{"formula": "KTP-type KSnO5P", "case": "substitutional carbon impurity at the oxygen site, Wyck. 4a, frac. coords. 0.11 0.82 0.53", "xc": "r2SCAN with HSE06 band edges", "number of unpaired electrons per defect of charge +2": 0.00, "number of unpaired electrons per defect of charge +1": 1, "number of unpaired electrons per defect of charge 0": 0.00, "number of unpaired electrons per defect of charge -1": 1, "number of unpaired electrons per defect of charge -2": 0.00}
{"formula": "orthorhombic Mg2GeSiN4", "sg": "Pmn21", "case": "substitutional aluminum impurity at the magnesium site", "xc": "r2SCAN with HSE06 band edges", "number of unpaired electrons per defect of charge +1": 0.00, "number of unpaired electrons per defect of charge 0": 1, "number of unpaired electrons per defect of charge -1": 0.00}